Crystal; Symmetry; Theory; Average volume per atom [Å³/atom]
CsLaCdSe3; Cmcm; DFT (r2SCAN); 34.6